First-principles data

crystal & case & functional & remark & E_b relative to isolated H and F atoms (positive if bound), charge state q = +2 before and after binding [eV] & binding energy (positive if bound) relative to a free H atom and a free F atom (Fermi level at the VBM of GaN) [eV] & binding energy (positive if bound) relative to a free H atom and a free F atom (Fermi level at mid-gap of GaN) [eV] \\
\hline
O vacancy with added H and F near the interface of Al2O3 on GaN(0001) & 0.8 Å into the amorphous Al2O3 from interface 1, the Ga face, (0001), of GaN against Al2O3 & HISS & one site in one model; a lower structure may be missing; not checked against measurements & 8.59 & 8.59 & 8.59 \\